Calculations on an O vacancy with added H near the interface of orthorhombic Hf0.5Zr0.5O2(100) on amorphous SiO2 (3.0 Å into the orthorhombic Hf0.5Zr0.5O2 from interface 1) with r2SCAN (remark: one site in one model; a nearby site is lower; a lower state of another sort isn't counted; the passivant doesn't stay bonded at the defect; its depth differs with its charge; not checked against measurements) yield a binding energy (positive if bound) relative to interstitial H 6.2 Å into the orthorhombic Hf0.5Zr0.5O2 (Fermi level at the VBM of orthorhombic Hf0.5Zr0.5O2) of 0.36 eV.